At the RPBE on r2SCAN geometries level, Re on Ta's site at the coherent twin boundary on (112) in Ta (Im-3m) (after sliding sideways from the ideal structure) (remark: not checked against measurements) shows a segregation energy at the site closest to the fault plane (negative = bound) of 0.305 eV and a segregation energy at the lowest-energy site near the fault (negative = bound) of 0.060 eV. At the rev-vdW-DF2 level, the RhCl3 adsorbate on Rh(211) (remark: some starts fell apart, so it may be short-lived) shows a shortest adsorbate-surface Rh-Rh bond length of 2.60 angstrom, a smallest bond length between Cl of the adsorbate and Rh of the surface of 2.40 angstrom and a r_max(Rh–Cl), adsorbate-internal bonds of 2.50 angstrom. According to DFT (r2SCAN), an interstitial Ti atom in baddeleyite-type HfO2 (total magnetic moment 0 μB for q = +2 and 1 μB for q = +1) (remark: the spin is unsure; a lower electronic state was found; such energies were too low in their lab check) has a vertical emission energy for radiative capture of an electron by the defect in charge state +2 of 0.49 eV and a vertical optical ionization energy, electron to the conduction band, initial charge state +1 of 2.10 eV. According to r2SCAN+rVV10, perovskite LaScO3 ((001) film at +2% biaxial strain, space group P21/m) (remark: not checked against measurements) has a CN_eff(Sc) of 6, a max. Sc displacement from ideal site of 0.00 angstrom and a max. O displacement from ideal site of 0.59 angstrom.